We ran DD-PBE0 on interstitial O in amorphous In-Ga-Zn oxide (In:Ga:Zn = 1:2:1) (at a site where it rests at charge 0 as a peroxide ion, with O bonded to Ga at 1.87 Å, Zn at 2.22 Å, and O bonded to Zn at 1.96 Å, In at 2.15 Å) (remark: a learned potential made the glass; not checked against measurements, and a related check on crystals missed; a single hole may be bound too weakly; one site in one model; includes a lasting rearrangement of the glass) and found that its effective U parameter (correlation energy) is -0.66 eV. When hexafluorobutadiene adsorbed on W(110), with half a layer of O in threefold hollows (2×1) (molecular adsorption, coverage 0.88 nm⁻²) is calculated with r²SCAN+rVV10, the adsorption-induced deformation energy of the surface is 0.36 eV, the ΔE_def of the adsorbate is 3.77 eV, the adsorbate-surface interaction energy E_int at the adsorbed geometry is -5.02 eV and the nonlocal dispersion contribution to the adsorption energy is -0.66 eV. When the aqueous cleavage of the Ga-O bond of Ga(OH)2(H2O)-OZn(OH)(H2O)2 (a cluster model of an oxide of In, Ga, Zn or Sn, such as IGZO or ITO) by HCl (3 further explicit waters, etchant at 1 mol/L, its parts already together, a path on which the metal first binds the new group) is calculated with PBE0-D3(BJ)/SMD//B3LYP-D4 (remark: this method missed its lab check; includes the metal's uptake of water; the metal may hold too few waters; forms with a further bridge, which can be much lower, were left out), the Gibbs free energy of the first transition state (Ga-Cl bond formation) relative to the separated reactants at 25 °C is -31.4 kJ mol⁻¹, the Gibbs energy with respect to the infinitely separated reactants of the intermediate with the bond intact and a new group other than water coordinated to the metal at 25 °C is -40.8 kJ mol⁻¹ and the ΔGPC relative to isolated reactants (T = 25 °C) is -39.9 kJ mol⁻¹. When an ordered alloy with Mn on 1 of 8 Ti sites in TiN (Fm-3m) (neutral Ti7MnN8 cell of symmetry Fm-3m, in tension along [100], other stresses relaxed) is calculated with r²SCAN, the separation of the manganese–nitrogen neighbours most extended by the load at 12.5% applied tensile strain is 2.514 Å, the separation of the manganese–nitrogen neighbours most extended by the load at 15% applied tensile strain is 2.587 Å, the separation of the manganese–nitrogen neighbours most extended by the load at 17.5% applied tensile strain is 2.662 Å and the separation of the manganese–nitrogen neighbours most extended by the load at 20% applied tensile strain is 2.739 Å. When Sn substituting for Cu at the coincidence interface of Al-terminated θ-CuAl2(001) with two sheets of graphene (one solute atom per 1.08 nm², matched at 3:20 surface cells, rotated by 15°, graphene strained by 3.5% and -0.4%) is calculated with r²SCAN+rVV10 (remark: the same calculation in r2SCAN missed its lab check; an idealized interface, with no sites tried inside the graphene), the Rice-Wang change in work of separation per solute atom, solute on the CuAl₂ fracture surface (negative if embrittling) is -0.34 eV and the ΔW_sep/A, solute on the CuAl₂ fracture surface is -0.05 J/m². When a bismuth substitutional on silicon in hafnon (hafnium orthosilicate) (μi = μi(pure element) for every species) is calculated with r²SCAN with HSE06 band edges (remark: not converged with the cell's size; not checked against measurements), the ΔHf (EF = E_VBM + Eg/2) is 9.47 eV and the preferred defect charge q with the electron chemical potential at mid-gap is -1 e. When Cl trapped at a vacancy of Zr in ZrB2 (P6/mmm) (Cl next to 4 B and 2 Zr) is calculated with r²SCAN (remark: rough, from a coarse k-mesh), the defect relaxation volume is 5.3 Å^3. We ran r²SCAN on the (11-21)[1-100] symmetric tilt grain boundary in hcp Ru (pulled along its normal at 0 K with the lateral lattice held, 40-site bicrystal 4.7 Å across at its narrowest with boundaries 13 Å apart, 450 eV cutoff, strain counted from the clean bicrystal's length, tension positive) and found that its tensile stress at 0% strain is -0.2 GPa, its tensile stress at 3% strain is 14.7 GPa, its tensile stress at 6% strain is 25.5 GPa, its tensile stress at 9% strain is 32.7 GPa and its tensile stress at 12% strain is 35.3 GPa. We ran binary-encounter-Bethe (BEB) theory on G0W0 levels//ωB97X-D3(BJ) on gaseous Si(OMe)3(dmp) (name: (3-dimethylaminopropyl)trimethoxysilane) (remark: not checked against measurements) and found that its total electron-impact ionization cross section at 10 eV is 0.265 Å², its total electron-impact ionization cross section at 12 eV is 1.16 Å², its total electron-impact ionization cross section at 15 eV is 4.30 Å², its total electron-impact ionization cross section at 20 eV is 11.8 Å², its total electron-impact ionization cross section at 30 eV is 23.1 Å² and its total electron-impact ionization cross section at 50 eV is 32.7 Å². We ran B2GP-PLYP-D3(BJ)//ωB97X-D3(BJ) on the gas-phase dissociative electron attachment e⁻ + SbCl2(OiPr) → SbCl(OiPr)⁻ + Cl (remark: not checked against measurements) and found that its thermochemical onset at 0 K is 2.05 eV. We ran ωB97M-V/SMD//B3LYP-D4 with no outer waters on aqueous-phase [Pt(C₂H₆NO)(OH)₃(H₂O)] (octahedral, singlet, ligand bound by 1 alcohol O and 1 amine N; ligand, in any protonation state: ethanolamine) and found that its Wiberg bond index (WBI) of the Pt–O(alcohol) bond to the ligand is 0.60, its Wiberg bond order between platinum and the ligand's amine nitrogen is 0.41, its lowest Pt–OH Wiberg bond index is 0.45, its max Wiberg BO for Pt–hydroxo bonds is 0.48 and its Pt–OH₂ bond order (Wiberg) is 0.27. We ran r²SCAN ΔSCF on r²SCAN+rVV10 geometries on an N atom (in C2H6N; bonded to 2 C, and to In of the surface) of the adsorbed product of the step SiMe3(NMe2) → SiMe3* + NMe2* on bare InAs(110) (coverage 0.64 per nm²) (remark: not checked against measurements; the product may have lower forms) and found that its N 1s core-level shift relative to N bonded to 2 C and one Si in gas-phase SiMe3(NMe2) is -2.18 eV, its N 1s core-electron binding-energy shift excluding final-state relaxation, relative to N coordinated by 2 C and Si in gas-phase SiMe₃(NMe₂) is 0.16 eV and its N 1s binding energy shift due to final-state screening (reference: nitrogen attached to 2 C and one Si in an isolated SiMe3(NMe2) molecule) is -2.34 eV. We ran r²SCAN-D4//ωB97X-D3(BJ) on gaseous BMe2(CH2Ph) (name: (benzyl)dimethylborane) (remark: not checked against measurements; the ion is at best metastable) and found that its EA_ad (rearranged anion structure) is -0.27 eV and its VDE of the anion after isomerisation is 0.61 eV. We ran HSE06 on r²SCAN geometries on a Ga atom (bonded to 5 O; 3.61 Å from the defect) at interstitial H (charge -1; as a hydroxyl; nearest metals Ga at 2.5 Å, Ga at 2.6 Å, In at 2.8 Å, Ga at 2.8 Å and Ga at 3.6 Å) in amorphous In-Ga-Zn oxide (In:Ga:Zn = 1:4:1) (remark: such values missed their lab check; a learned potential made the glass; metals trap two of the electrons, and in HSE06 such forms are almost never as stable as charge +1) and found that its ⁷¹Ga QCC (C_Q) is 20.1 MHz. When the gas-phase ligand-exchange reaction ZrCl₄ + BBr₃ → ZrBrCl₃ + BBr₂Cl is calculated with PW6B95-D3(BJ)//ωB97X-D3(BJ) (remark: not checked against measurements), the TS enthalpy at 298 K relative to separated reactants (singlet pathway, step 2 of 2) is -5.9 kJ mol⁻¹. When a pair made of a missing selenium atom and a nitrogen substitutional on selenium in cubic zinc(II) selenide (charge -1, Cs symmetry, local vibrational mode: the 2nd highest of 4) is calculated with r²SCAN (remark: the structure may be metastable in r2SCAN), the harmonic vibrational wavenumber is 533 cm⁻¹, the harmonic wavenumber for a supercell of 64 lattice sites with single-k-point sampling is 533 cm⁻¹ and the harmonic frequency ω with nitrogen-15 substituted for the defect's nitrogen-14 atom is 516 cm⁻¹. When the reaction Ge-Ge + HF → Ge-F + H-Ge of one molecule with one Ge-Ge bond in non-crystalline GeSe (at one 2.62 Å bond picked for a low transition state, with the attacked Ge bonded to 2 Se and 2 Ge, and the leaving Ge to 1 Se and 2 Ge at angles of 81° and 101° to the bond, before the molecule comes) is calculated with r²SCAN+rVV10 (remark: a learned potential made the glass), the net Bader charge of the germanium atom under attack is 0.50 e and the q_Bader(leaving Ge) is 0.44 e. We ran RPBE//rev-vdW-DF2 on the elementary step HCOOH(ads) → HCOO(ads) + H(ads) on Mo(110) at a toluene precoverage of 1.1 nm⁻² (in-plane cell area 1.75 nm²) (remark: the clean surface's cell may differ in width) and found that its transition-state energy relative to that on the clean surface, both referenced to the gas phase is 0.07 eV. When a free-standing (111) slab of polar orthorhombic (Pca21) ZrO₂ with 6 cation layers (polar axis c, with 1 × (OH⁻ added on the positive face and H⁺ added on the negative face), doped with 1 Si for Zr per 46 Å² cell, dopants in the middle layers) is calculated with LDA on r²SCAN+rVV10 geometries (remark: not checked against measurements; sensitive to the arrangement of H; its sign can depend on which middle layer the dopants took), the Δ[E_vac(+P face) − E_vac(−P face)] on doping is 0.31 eV. We ran HSE06 on H interstitial near the amorphous Y₂O₃/amorphous SiO₂ interface (3.8 Å deep in the amorphous Y₂O₃ measured from interface #1, number of bonds: 1 to O for charge +2 e, 3 to Y for charge -1 e) (remark: one site in one model; the glass itself may hold the carrier; includes a wider rearrangement of the stack; a charge may be bound only by the small cell; its depth differs with its charge; this method missed its lab check; includes rebonding) and found that its vertical trap level ET − EV(a-Y₂O₃) for charge +2 → +1 is 2.86 eV, its structural relaxation energy after vertical charging, q = +2 to q = +1 is 2.24 eV and its mass-weighted atomic displacement on charge capture or emission, ΔQ (+2/+1) is 20.7 amu^½ Å. We ran RPBE on rescaled r²SCAN geometries on an interstitial chlorine atom in titanium diboride (P6/mmm, No. 191) (ground-state configuration, Cl adjacent to 1 B and 3 Ti, for HCl reacting to give dissolved Cl and free H₂) (remark: not checked against measurements) and found that its solution energy E_sol excluding zero-point energy is 12.73 eV and its solution energy including r2SCAN zero-point energy is 12.79 eV. We ran GGA-PBEsol on polar orthorhombic (Pca21) HfO2 with Mg on 6.25% of the cation sites and Ta on 12.5% of the cation sites (stress-free, one quasi-random Hf26Ta4Mg2O64 cell, uniform polarization reversal through the tetragonal structure) (remark: not checked against measurements; the tetragonal structure is distorted) and found that its energy barrier for polarization reversal is 68.0 meV per formula unit, its ΔE between final and initial polarization states, E_final − E_initial, with dopants kept on their original sites is -7.2 meV per formula unit and its half the switched polarization along c is 53.1 μC/cm2. When O-site C with added H close to the a-Al₂O₃/a-InGaZnO₄ interface (0.1 Å deep in a-InGaZnO₄, measured from interface 2) is calculated with r²SCAN (remark: one site in one model; one charge is only metastable; the defect moves or rebonds away from this site; an unsure charge correction; its depth differs with its charge; the same calculation in HSE06 missed its lab check), the ε(+3/+2) − E_VBM, a-InGaZnO₄ is 2.85 eV. When gaseous Mn(CO)(N2) (name: carbonyl(dinitrogen)manganese) is calculated with ωB97M-V//ωB97X-D3(BJ) (remark: not checked against measurements), the IP_ad is 5.88 eV. We ran r²SCAN-D4//ωB97X-D3(BJ) on the gas-phase ion-pair formation e⁻ + BH(iPr)2 → BH(iPr)⁺ (rearranged) + iPr⁻ + e⁻ (remark: not checked against measurements) and found that its thermochemical onset at 0 K is 10.83 eV. When the N–N interstitial–interstitial complex in ruthenium monoaluminide (Pm3̄m, No. 221) (CsCl prototype, 108-site supercell, pair distance 2.43 Å, 1 common host neighbour, both N coordinated by 2 Al and 2 Ru) is calculated with r²SCAN (remark: not checked against measurements), the pair binding energy (positive when binding is favorable) is -0.670 eV. When a pair made of a nitrogen substitutional on oxygen and a magnesium substitutional on hafnium in hafnium zirconate (Pc, No. 7) (polar orthorhombic phase, Hf and Zr in alternate (001) planes, charge +2, spin 1/2, on the O site with 2 Hf and 1 Zr at a mean 2.11 Å, about C1 symmetry, nucleus: Zr with 7 O at 2.09 to 2.29 Å, 3.02 Å from the atom with the most spin) is calculated with r²SCAN on HSE06 geometries (remark: the isotropic part lacks core polarization; in a test radical the isotropic part was over 25% off the all-electron value), the axial hyperfine parameter b of ⁹¹Zr (defined by A∥ = a + 2b) is -3.44 MHz. When a pair made of a silicon substitutional on hafnium and a silicon substitutional on hafnium in baddeleyite-type hafnium dioxide (charge -1, spin 1/2, about C1 symmetry, nucleus: Hf with 7 O at 2.04 to 2.23 Å, 3.46 Å from the atom with the most spin) is calculated with HSE06 (remark: this charge is never the stable one; the isotropic part lacks core polarization), the ¹⁷⁷Hf HFC principal value Aii (lowest in magnitude) is 10.6 MHz, the principal component of A(¹⁷⁷Hf) with the second-largest magnitude is 10.8 MHz and the ¹⁷⁷Hf principal hyperfine coupling constant (largest in magnitude) is 13.3 MHz. When a pair made of a hafnium substitutional on aluminum and a fluorine substitutional on oxygen in theta-aluminium oxide (charge -1, spin 1/2, on the O site with 3 Al at a mean 1.83 Å and the Al site with 6 O at a mean 1.93 Å, about C1 symmetry, nucleus: Hf with 5 O at 2.07 to 2.38 Å and 1 F at 2.20 Å, part of the defect and with the most spin) is calculated with DD-PBE0 on HSE06 geometries, the net unpaired spin inside the atomic Voronoi polyhedron is 0.446 electrons. When an O atom (bonded to 1 Ga and 3 Zn; 2.64 Å from the defect) at an O vacancy holding one H (charge -1; as H on metal; the missing O was bonded to 1 Ga and 3 Zn; nearest metals Zn at 1.3 Å, Ga at 1.7 Å, Zn at 2.0 Å, Zn at 2.1 Å and Zn at 3.2 Å) in gallium zinc oxide (amorphous, 1 Ga per 2 Zn) is calculated with LAK on r²SCAN geometries (remark: such values missed their lab check; a learned potential made the glass; it may ionize in a larger cell; metals trap two of the electrons, and in HSE06 such forms are almost never as stable as charge +1), the C_Q(¹⁷O) is 2.29 MHz. When a primary knock-on gallium atom in gallium(III) nitride (P6₃mc, No. 186) (WZ, PKA coordinated by 4 N, 192 atoms, 0 K, [-0.73 1 -0.27 -0.28] recoil, 43° to a PKA→bonded neighbor vector, impact parameter b = 1.0 Å for N 3.6 Å downrange, single run, E_PKA = 61.6 eV) is calculated with PBEsol on r²SCAN geometries (remark: not checked against measurements), the trajectory's peak potential energy above that of the defect-free crystal is 43.85 eV. We ran r²SCAN on an O atom (bonded to 1 In and 2 Ga; 3.06 Å from the defect) at an O vacancy (charge 0; the missing O was bonded to 2 In and 1 Ga; nearest metals In at 1.6 Å, Ga at 1.8 Å, In at 2.7 Å, Ga at 3.0 Å and Ga at 3.3 Å) in indium gallium oxide (amorphous, 1 In per 2 Ga) (remark: not checked against measurements; a learned potential made the glass; with the core hole its sign may differ) and found that its initial-state O 1s core-level shift (CLS) from the mean O binding energy in the defect-free film is -0.44 eV and its defect-induced initial-state shift in the O 1s binding energy of the same atom is -0.04 eV.